We ran r²SCAN on an O atom (bonded to 3 Ga and 1 Zn; 2.62 Å from the defect) (the lower in shift of 2 such) at an O vacancy holding two H (charge 0; as two H on metals; the missing O was bonded to 2 Ga and 1 Zn; nearest metals Ga at 1.7 Å, Ga at 1.9 Å, Zn at 2.0 Å, Zn at 3.0 Å and Ga at 3.1 Å) in amorphous Ga-Zn oxide (Ga:Zn = 2:1) (remark: not checked against measurements; a learned potential made the glass; with the core hole its sign may differ) and found that its initial-state O 1s binding-energy shift (relative to its element's mean in the defect-free film) is 0.31 eV and its initial-state O 1s binding-energy shift (relative to the same atom without the defect) is -0.11 eV.
When an O atom (of a hydroxyl; neighbours Ga at 1.83 Å (which has 4 O), Zn at 1.97 Å (5 O); H at 1.002 Å; 1.0 Å from the defect) at interstitial H (charge -1; as a hydroxyl; nearest metals Ga at 2.4 Å, Zn at 2.4 Å, In at 2.5 Å, In at 2.8 Å and Ga at 3.3 Å) in melt-quenched amorphous InGaZnO₄ (quench rate 3 K/ps) is calculated with r²SCAN (remark: not checked against measurements; a learned potential made the glass; it may ionize in a larger cell; metals trap two of the electrons, and in HSE06 such forms are almost never as stable as charge +1; includes a lasting rearrangement of the glass; without the cell's charged background, about 0.2 eV higher per unit of positive charge; with the core hole its sign may differ), the initial-state O 1s binding-energy shift (relative to its element's mean in the defect-free film) is 0.61 eV and the initial-state O 1s binding-energy shift (relative to the same atom without the defect) is 0.34 eV.
When an O atom (bonded to 1 In and 3 Zn; 3.33 Å from the defect) at interstitial H (charge -1; as a hydroxyl; nearest metals Zn at 2.5 Å, Zn at 2.8 Å, In at 2.8 Å, In at 2.8 Å and Zn at 2.8 Å) in amorphous indium gallium zinc oxide with an atomic ratio of In:Ga:Zn = 5:1:3 is calculated with r²SCAN (remark: not checked against measurements; a learned potential made the glass; it may ionize in a larger cell; metals trap two of the electrons, and in HSE06 such forms are almost never as stable as charge +1; includes a lasting rearrangement of the glass; without the cell's charged background, about 0.2 eV higher per unit of positive charge; with the core hole its sign may differ), the initial-state O 1s binding-energy shift (relative to its element's mean in the defect-free film) is 0.19 eV and the initial-state O 1s binding-energy shift (relative to the same atom without the defect) is 0.35 eV.
We ran r²SCAN on an O atom (bonded to 1 In and 2 Ga; 2.97 Å from the defect) at an O vacancy holding one H (charge -1; as H on metal; the missing O was bonded to 1 In, 1 Ga and 1 Zn; nearest metals In at 1.7 Å, Ga at 1.8 Å, Ga at 2.7 Å, Ga at 3.1 Å and In at 3.7 Å) in amorphous indium gallium zinc oxide with an atomic ratio of In:Ga:Zn = 3:2:1 (remark: not checked against measurements; a learned potential made the glass; metals trap two of the electrons, and in HSE06 such forms are almost never as stable as charge +1; includes a lasting rearrangement of the glass; without the cell's charged background, about 0.2 eV higher per unit of positive charge; with the core hole its sign may differ) and found that its initial-state O 1s binding-energy shift (relative to its element's mean in the defect-free film) is 0.17 eV and its initial-state O 1s binding-energy shift (relative to the same atom without the defect) is 0.26 eV.